Calculated properties

At the r2SCAN+rVV10 level, a film of trigonal Ag2F (01-11) on monoclinic ZrS3 (001) (remark: this method failed a lab check: work of separation) shows a work of separation of 0.557 J/m².
According to r²SCAN, the (20-21) face of hafnium platinum aluminum antimonide (Hf6PtAlSb) (P-6) has a surface energy of 1.92 J/m².